Computed values

[MACE-MPA-0 (machine-learned potential)] antifluorite magnesium stannide in #225: bulk elastic modulus = 44 GPa [expt.: bulk modulus = 41.3 GPa (Voigt average from measured stiffnesses)]
[PET-OMAD-S (machine-learned potential)] orthorhombic MgHg2S3 in #31: bulk elastic modulus = 57 GPa
[MACE-MPA-0 (machine-learned potential)] trigonal In4Ga4P3As5 in #156: bulk elastic modulus = 59 GPa
[PET-MAD-S 1.6 (machine-learned potential)] trigonal SnAl2 in #164: bulk elastic modulus = 63 GPa
[PET-OMat-S (machine-learned potential)] orthorhombic TlInPAs in #25: bulk elastic modulus = 46 GPa
[PET-OMat-S (machine-learned potential)] W3Nb3Co7 in R3m: bulk elastic modulus = 225 GPa
[PET-OMat-S (machine-learned potential)] RuWO5 in Pmma: bulk elastic modulus = 232 GPa
[MACE-MPA-0 (machine-learned potential)] orthorhombic CoAl7 in #47: bulk elastic modulus = 97 GPa